bixbyite indium oxide in #206, Be_In center, In sublattice position coordinated by 6 O atoms, mean separation 2.19 Å, total spin magnetization 1 μB (charge state 0), 0 μB (charge state -1); r²SCAN (remark: the same atoms are lower as another defect; this method missed its lab check); (0/-1) acceptor level above the valence band: 0.52 eV; (0/-1) acceptor level below the conduction band: 1.15 eV
monoclinic HZO in #4, As_Hf center, ordered phase of the alloy; HSE (remark: the host's gap may be too narrow; this method missed its lab check); (+1/-1) transition level above the valence band: 2.56 eV; (+1/-1) transition level below the conduction band: 3.19 eV
4H-SiC in P63mc, Cl on C's site next to a vacancy of C, on the hexagonal site of C and the hexagonal site of C, net spin 1 μB at charge +2 and 0 μB at charge +1, in a metastable form at charge +2; r²SCAN (remark: this method missed its lab check); (+2/+1) double donor level above the valence band: 0.93 eV; (+2/+1) double donor level below the conduction band: 1.67 eV
W on Se's site in free-standing monolayer WSe2 (2H) under 4% biaxial tension; rev-vdW-DF2 (remark: such values missed their lab check); (+2/+1) double donor level above the valence band: -0.45 eV; (+2/+1) double donor level below the conduction band: 1.55 eV; ε(+2/+1) − E_vac: -5.88 eV; (+1/0) donor level above the valence band: 0.13 eV; (+1/0) donor level below the conduction band: 0.96 eV; ε(+1/0) − E_vac: -5.29 eV
rutile tin dioxide, As_i center; r2SCAN with HSE06 band edges + a hydrogenic model with r2SCAN's band mass (remark: a lower state may be missing; an unsure finite-size correction; the host's gap may be too narrow; the guest may have taken a host atom's site); (+3/+2) triple donor level above the valence band: 2.63 eV; (+3/+2) triple donor level below the conduction band: 0.22 eV
single Ti adatom on a freestanding 1T-SnSe2 monolayer; rev-vdW-DF2 (remark: a shallow level, mostly set by the cell's size; depends on the cell's size; the same atoms are lower as another defect; such values missed their lab check); (+1/0) donor level above the valence band: 0.31 eV; (+1/0) donor level below the conduction band: 0.40 eV; ε(+1/0) − E_vac: -5.86 eV
orthorhombic tantalum(V) nitride in #63, W_i center; r2SCAN with HSE06 band edges (remark: a lower state may be missing; spin-orbit coupling matters here, and is left out; less sure for a partly filled d or f shell; a charge may not be stable); (+4/+3) transition level above the valence band: 1.49 eV; (+4/+3) transition level below the conduction band: 0.78 eV; (+3/+2) triple donor level above the valence band: 1.49 eV; (+3/+2) triple donor level below the conduction band: 0.78 eV
O_i in a-In-Ga-Zn-O (In:Ga:Zn = 1:1:2), averaged across sites; HSE (remark: a learned potential made the glass; not checked against measurements, and a related check on crystals missed); (0/-2) transition level above the valence band: 1.45 eV
beta-silicon nitride, Fe_Si center; HSE (remark: less sure for a partly filled d or f shell; the host's gap may be too narrow; this method missed its lab check); (0/-1) acceptor level above the valence band: 0.61 eV; (0/-1) acceptor level below the conduction band: 5.15 eV; (-1/-2) double acceptor level above the valence band: 3.70 eV; (-1/-2) double acceptor level below the conduction band: 2.06 eV
Pb on B's site in free-standing monolayer h-BN; HSE (remark: such values missed their lab check); (0/-1) acceptor level above the valence band: 2.06 eV; ε(0/-1) − E_vac: -4.51 eV
periclase (magnesium oxide), B_Mg center; DD-RSH-CAM (remark: the host's gap may be too wide; this method missed its lab check); (+1/0) donor level above the valence band: 7.25 eV; (+1/0) donor level below the conduction band: 1.27 eV; (0/-1) acceptor level above the valence band: 7.64 eV; (0/-1) acceptor level below the conduction band: 0.89 eV
alpha-quartz germanium dioxide, B_O center; DD-RSH-CAM (remark: a charge may not be stable; the host's gap may be too wide); (-1/-3) transition level above the valence band: 8.65 eV; (-1/-3) transition level below the conduction band: 0.01 eV
sapphire (alumina), N_i center; HSE (remark: a lower state may be missing; the host's gap may be too narrow; this method missed its lab check); (+3/0) transition level above the valence band: 2.41 eV; (+3/0) transition level below the conduction band: 5.70 eV; (0/-1) acceptor level above the valence band: 3.84 eV; (0/-1) acceptor level below the conduction band: 4.27 eV
β-Ga2O3 in C2/m, interstitial C, in its lowest form at each charge; r²SCAN (remark: not checked against measurements); (+4/+2) transition level above the valence band: 1.32 eV; pressure derivative of the (+4/+2) level position above the valence-band maximum: -7 meV/GPa; rate of change with pressure of EC − ET for the (+4/+2) level: 52 meV/GPa
ferroelectric orthorhombic hafnium oxide, (Mg_Hf–N_O) defect complex, lowest-energy configuration for each charge state; r²SCAN (remark: not checked against measurements); (+3/+2) triple donor level above the valence band: 0.48 eV; pressure derivative of the (+3/+2) level position above the valence-band maximum: -22 meV/GPa; rate of change with pressure of EC − ET for the (+3/+2) level: 33 meV/GPa
single Bi adatom on a freestanding 1T-SnS2 monolayer; r2SCAN+rVV10 (remark: such values missed their lab check); (+2/+1) double donor level above the valence band: 0.20 eV; (+2/+1) double donor level below the conduction band: 1.75 eV; ε(+2/+1) − E_vac: -6.91 eV